Simulation summary

Task: estimate the RPBE result for P diffusion along the Σ3 (111)[1-10] symmetric tilt grain boundary in fcc Ir (remark: the same calculation in r2SCAN missed its lab check).
Answer: excess energy of P on a substitutional site over the most favorable P configuration there 0.00 eV and relative energy of the substitutional P–vacancy pair on Ir sites, referenced to the most stable P state there 0.34 eV